r²SCAN+rVV10 run on Pb2SnCl8 (C2/m) finished: closest Sn–Cl contact distance = 2.37 Å, closest Pb–Cl contact distance = 2.72 Å
DFT-r2SCAN run on Ca2Pt3Ge5 (Cmc21) finished: formation energy from the elements = -0.71 eV per atom
DFT-r2SCAN run on Na₂ScSbS₄ (Imma, orthorhombic) finished: closest Sc–S contact distance = 2.62 Å, closest Sb–S contact distance = 2.73 Å, closest Na–S contact distance = 2.81 Å
DFT-r2SCAN run on Ca₂Zn₃Ga₄Si (P4̄m2, tetragonal) finished: ε_2^inter(3 eV) = 22, ε_2^inter(5 eV) = 6.1